First-principles data

Formula & System & Method & Remark & Result \\
\hline
F-terminated Si(110) with one F per top-layer Si atom & etch step (*Si)SiF3 + Cl(g) → *Si• + SiClF3(g) (Cl• breaking the last Si-Si back bond; once the site has reacted with 2 F2), 1.25 nm² supercell & rev-vdW-DF2//r2SCAN+rVV10 & not checked against measurements; without the halogen atom's spin-orbit coupling & adsorption energy before reaction (negative if bound) -0.20 eV; reaction energy (from the separated reactants to the separated products) -3.44 eV; reaction energy (from the separated reactants to the adsorbed products, before desorption) -3.66 eV \\
(101) face of α-cristobalite (SiO2) bearing 4.9 single silanols (≡Si–OH) per square nanometre & reaction O-AlMeCl* + NH2 → O-AlCl(CH2)* + NH3 (hydrogen abstraction by a radical; following O-H* + AlMe2Cl → O-AlMeCl* + CH4; the grafted Al is bonded to one O and one OH of the surface), cell area 1.63 nm² & r2SCAN+rVV10 & not checked against measurements; no other adsorption site was searched & adsorption energy before reaction (negative if bound) -0.11 eV \\